Computed values

fluorinated monoclinic ZrO2(-111), with 18.0 F per nm², ligand transfer F* + TiCl4 → Cl* + TiFCl3, which hands Cl to a top Zr atom (originally bonded to 5 F and 3 O), 1.33 nm² cell
functional: ωB97M-V//r2SCAN+rVV10
remark: not checked against measurements; the starting site has a lower form; the surface is metastable, as it has a lower form
adsorption energy before reaction (negative if bound): -1.12 eV
reaction energy (from the separated reactants to the adsorbed products, before desorption): -0.57 eV
reaction energy (from the separated reactants to the separated products, in the surface's lowest form found): 0.16 eV

amorphous In-Ga-Zn oxide (In:Ga:Zn = 10:1:1), O atom (bonded to 4 In; 3.82 Å from the defect) at an O vacancy holding one H (charge +1; as H on metal; the missing O was bonded to 3 In; nearest metals In at 1.9 Å, In at 2.2 Å, In at 2.8 Å, In at 3.3 Å and In at 3.6 Å)
functional: LAK on r2SCAN geometries
remark: such values missed their lab check; a learned potential made the glass
quadrupole coupling C_Q of ¹⁷O: 4.34 MHz

Si (Fd-3m) with Te on 1.85% of the Si sites (9.2×10²⁰ cm⁻³), periodic array of neutral dopants, at the undoped r2SCAN lattice, no spin-orbit coupling
functional: LAK on r2SCAN geometries
remark: not checked against measurements
Fermi level above the conduction band edge: 0.341 eV

a-SiO2 surface at a coverage of 4.1 Si-CH3 nm⁻², etch step (*O)3Si(CH3) + HF(g) + HF(g) → (*O)2SiF(CH3) + *OH + HF(g) (HF breaking the Si-O back bond, with a second HF as the proton's relay), surface Si with pre-reaction bonds to O of 1.61, 1.64 and 1.66 Å and to C of 1.84 Å, of which the 1.66 Å one breaks, lateral cell area 1.45 nm²
functional: HSE06-D3(BJ)//r2SCAN+rVV10
remark: one patch of a glass that a learned potential made; one site of one small amorphous model
calculated gap of the thin slab with its surface states (before the step): 6.96 eV
highest occupied level of the slab (before the step, relative to vacuum): -7.94 eV
lowest unoccupied level of the slab (before the step, relative to vacuum): -0.98 eV
calculated gap of the thin slab with its surface states (at the transition state): 6.95 eV

amorphous oxide with a metal composition of In:Ga:Zn = 2:1:1, O atom (bonded to 1 In and 2 Ga; 2.75 Å from the defect) at interstitial H (charge +1; as a hydroxyl; nearest metals Zn at 2.3 Å, Zn at 2.3 Å, In at 2.6 Å, Ga at 2.8 Å and In at 3.0 Å)
functional: LAK on r2SCAN geometries
remark: such values missed their lab check; a learned potential made the glass
quadrupole coupling C_Q of ¹⁷O: 3.68 MHz

amorphous Si2N2O, one He atom, at one cell's lowest site, centred 3.08 Å from the nearest atom of the undisturbed glass, closest contact He to O 3.08 Å
functional: rev-vdW-DF2 on r2SCAN+rVV10 geometries
remark: not checked against measurements; a learned potential made the glass
solution energy (from the free gas, negative if bound): -0.07 eV

polar orthorhombic (Pca21) Hf0.5Zr0.5O2 with Y on 6.25% of the cation sites, Ga on 6.25% of the cation sites and compensating vacancies on 3.12% of the O sites, stress-free, one quasi-random Hf14Zr14Y2Ga2O62 cell
functional: r2SCAN+rVV10
mean static permittivity (at fixed strain): 23.8
static permittivity along the long axis a (at fixed strain): 19.6
static permittivity along b (at fixed strain): 23.0
static permittivity along the polar axis c (at fixed strain): 28.9

otherwise H-covered diamond(001)-2×1, reaction C2H4(g) → C2H4* (addition to dangling bonds; one C atom bonds to the bare site) at a bare C atom, C-H at a neighbouring site, 1.01 nm² periodic surface cell
functional: ωB97M-V//r2SCAN+rVV10
remark: not checked against measurements
adsorption energy before reaction (negative if bound): -0.21 eV
reaction energy (from the separated reactants to the product): -1.19 eV

CH3 + O → CH2 + OH reaction with all species adsorbed on Ir(211)
functional: harmonic transition-state theory on r2SCAN+rVV10//rev-vdW-DF2
remark: the same calculation in rev-vdW-DF2 missed its lab check on barriers
log10 of the forward rate constant in s⁻¹ (200 °C, per site at unit coverages): -2.3
log10 of the forward rate constant in s⁻¹ (300 °C, per site at unit coverages): 0.4
log10 of the forward rate constant in s⁻¹ (400 °C, per site at unit coverages): 2.4
log10 of the backward rate constant in s⁻¹ (300 °C, per site at unit coverages): -0.8

transition state of the gas-phase oxygen transfer MoO2F2 + CO → MoOF2 + CO2, reaction path with 2S+1 = 1
functional: ωB97X-D3(BJ)
magnitude of the imaginary frequency: 551 cm-1
Mo-C distance (additional bond between the two reactants): 2.07 Å
Mo-C Mayer bond order (additional bond between the two reactants): 0.68
total Hirshfeld charge on the first reactant's atoms: 0.00 e

WSi2 in #139, stacking fault with (110) as the fault plane, displacement 1/4[1-11], 3% out-of-plane tensile strain, constant-stress work term included
functional: PBEsol on r2SCAN geometries
remark: the same calculation in r2SCAN missed its lab check
fault energy: 518 mJ/m²

hydroxylated α-Al2O3(0001) termination with 15.3 μ-OH/nm², Cl atom (in Cl3MoO; bonded to Mo; accepting an H bond from O; one of 3 alike) of the adsorbed product of the step O-H* + MoOCl4 → O-MoOCl3* + HCl, adsorbate coverage of 0.73 per nm²
functional: PBEsol ΔSCF on r2SCAN+rVV10 geometries
remark: its lab check passed, but had no case like this; the product may have lower forms
core-level Cl 2p3/2 binding energy (from the vacuum level of the adsorbate-free surface, calibrated to one measured line): 202.13 eV

Se_Ge in free-standing puckered monolayer GeSe
functional: dielectric-dependent range-separated hybrid r2SCAN
remark: an unsure charge correction; such values missed their lab check
transition level above valence band (-1/-2): 1.55 eV
transition level below conduction band (-1/-2): 1.11 eV
transition level relative to the vacuum level (-1/-2): -3.97 eV

gas-phase dissociative electron attachment e⁻ + Re(O)Me → ReMe + O⁻
functional: PBE0-D3(BJ)//ωB97X-D3(BJ)
remark: not checked against measurements; includes a large, rough spin-orbit shift
thermochemical threshold energy at 0 K: 5.05 eV

ZrN in #225, silicon hopping between interstitial positions
functional: optB86b-vdW on r2SCAN geometries
remark: not checked against measurements
energy of the true interstitial above the lowest form, where it takes a host atom's site: 1.58 eV

2-atom Ru cluster on the bare TaC(100) surface, most stable structure that is 3D or stands on the surface
functional: r2SCAN+rVV10
shortest Ru-Ru distance within the cluster: 2.25 Å
shortest distance to a surface C atom: 2.18 Å
net Bader charge on the cluster: -0.24 e
net Hirshfeld spin moment on the cluster: 2.7 μB
adhesion energy against the free cluster frozen in this shape (positive if bound): 3.98 eV

Dy-doped, O-deficient tetragonal ZrO2 (P42/nmc) with Dy on 12.5% of cation sites and compensating vacancies on 3.12% of O sites, σ = 0, single SQS configuration, Zr28Dy4O62
functional: r2SCAN+rVV10
remark: this method missed its lab check; a more distorted form of the stress-free polar phase is lower
energy relative to the polar Pca21 phase: -53.7 meV per formula unit

BH2F* → BHF* + H* on Mo(321)
functional: harmonic transition-state theory on rev-vdW-DF2
remark: this method missed its lab check on barriers
log10 of the forward rate constant in s⁻¹ (200 °C): 13.0
log10 of the forward rate constant in s⁻¹ (300 °C): 13.1
log10 of the forward rate constant in s⁻¹ (400 °C): 13.1
log10 of the backward rate constant in s⁻¹ (300 °C, per site at unit coverages): 7.7
log10 of the reaction probability per collision from the gas (300 °C): 0.0

Cu2Al3 in P-3m1, interstitial Al
functional: PBEsol + defect scattering theory
remark: not checked against measurements
residual resistivity in the dilute limit (averaged over directions): 7.87 μΩ cm per at.%

*Al(CH2CHCH2)I2 → *Al(CH2CHCH2)I + *I on the Al/Rh-terminated RhAl(110) facet
functional: harmonic transition-state theory on optB88-vdW//rev-vdW-DF2
remark: the same calculation in rev-vdW-DF2 missed its lab check on barriers
log10 of the forward rate constant in s⁻¹ (200 °C): 12.3
log10 of the forward rate constant in s⁻¹ (300 °C): 12.3
log10 of the forward rate constant in s⁻¹ (400 °C): 12.3
log10 of the backward rate constant in s⁻¹ (300 °C, per site at unit coverages): 12.6
log10 of the reaction probability per collision from the gas (300 °C): 0.0

perovskite superlattice with SrTiO3 and BaTiO3 layered parallel to the (111) plane, 2 and 2 cation planes in turn, stress-free, space group Cm
functional: HSE06 on r2SCAN+rVV10 geometries
remark: not checked against measurements
calculated band gap: 3.61 eV

solid Zr(C4H9Se)2(C5H5)2 (C4H9Se has SMILES CC(C)(C)[Se-]), crystalline molecular solid of P41212 symmetry, 4 formula units per primitive unit cell
functional: r2SCAN-D4//rev-vdW-DF2
remark: the same calculation in rev-vdW-DF2 missed its lab check on differences between like compounds; melting and decomposition are ignored; this method overstates metal-organics' vapor pressures, on average over tenfold
log10 of the vapor pressure in Pa (25 °C): -2.9
log10 of the vapor pressure in Pa (150 °C): 3.1
log10 of the vapor pressure in Pa (200 °C): 4.6
log10 of the vapor pressure in Pa (250 °C): 5.8
sublimation temperature at a vapor pressure of 1 Torr: 397 K

P in place of one Al atom 5.8 Å below the Al-terminated RuAl(100) surface
functional: BEEF-vdW on rescaled rev-vdW-DF2 geometries
remark: the same calculation in rev-vdW-DF2 missed its lab check on pure metals
substitution energy (P taken from gaseous PH3 minus 3/2 H2, Al returned to solid Al): -0.19 eV

NaCl-type Al0.75Sc0.25N with zinc substituting for 2.08% of the cations and oxygen for 2.08% of the anions, σ = 0, single SQS configuration, Al35Sc12ZnN47O
functional: r2SCAN+rVV10
effective coordination number of N: 5.8
mean bond length of N: 2.075 Å
effective coordination number of O: 5.6
mean bond length of O: 2.144 Å

a-In-Zn-O (cation ratio In:Zn = 1:2), O atom (bonded to 3 In and 1 Zn at 2.06 to 2.22 Å), undefected host, quenched structure no. 1
functional: LAK on r2SCAN geometries
remark: such values missed their lab check; a learned potential made the glass
quadrupole coupling C_Q of ¹⁷O: 2.32 MHz

gas-phase dissociative electron attachment e⁻ + SnMe3(iPr) → SnMe2(iPr) + CH3⁻
functional: ωB97M-V//ωB97X-D3(BJ)
remark: not checked against measurements
thermochemical threshold energy at 0 K: 2.93 eV

tetragonal (P42/nmc) HfO2 with Sc on 6.25% of the cation sites and compensating vacancies on 1.56% of the O sites, stress-free, one quasi-random Hf30Sc2O63 cell
functional: r2SCAN+rVV10
density: 10.209 g/cm³
effective polar phonon frequency: 160 cm-1

clean (100) surface of silicon with p(2×2) ordering of buckled dimers, N atom (in C2H6N; bonded to 2 C, and to Si of the surface) of reacted SiH(NMe2)3 (split into C4H13N2Si (on Si) and C2H6N (on Si)), adsorbate coverage of 0.85 per nm²
functional: PBEsol ΔSCF on r2SCAN+rVV10 geometries
remark: its lab check passed, but had no case like this; other products may be lower
core-level N 1s binding energy (from the vacuum level of the adsorbate-free surface, calibrated to one measured line): 403.44 eV

*TiBr4 + *SiH3 → *TiBr3 + *SiH3Br on Si-terminated C54-type TiSi2(111)
functional: r2SCAN+rVV10//rev-vdW-DF2
remark: the same calculation in rev-vdW-DF2 missed its lab check
activation barrier from the separately adsorbed reactants: 0.53 eV

Mo at the fcc Rh Σ7 (321)[-111] symmetric tilt GB, substitutional at the most compressed Rh site, one solute per 0.81 nm²
functional: DFT-r2SCAN
remark: this method missed its lab check
segregation energy from a substitutional site in bulk Rh (negative if bound): -0.02 eV

freestanding (110)-oriented cubic Fm-3m HfO2 thin film with a thickness of 8 cation layers, after adsorption of 3 H2O per 36 Å² on each of the two surfaces
functional: r2SCAN+rVV10
remark: not checked against measurements; the film left that phase as it relaxed, and what it became depends on the search
excess energy per surface area (mean of both faces, relative to the crystal and free H2O at 0 K): -0.768 J/m²
energy relative to the bulk monoclinic (P21/c) phase and free H2O at 0 K: -12.2 meV per cation

a-In-Ga-O (cation ratio In:Ga = 1:1), O atom (bonded to 2 In and 1 Ga; 3.91 Å from the defect) at an O vacancy holding two H (charge 0; as two H on metals; the missing O was bonded to 1 In and 2 Ga; nearest metals Ga at 1.9 Å, Ga at 2.0 Å, In at 2.2 Å, In at 3.2 Å and Ga at 3.2 Å)
functional: DFT-r2SCAN
remark: such values missed their lab check; a learned potential made the glass
quadrupole coupling C_Q of ¹⁷O: 5.09 MHz
field-gradient asymmetry η: 0.54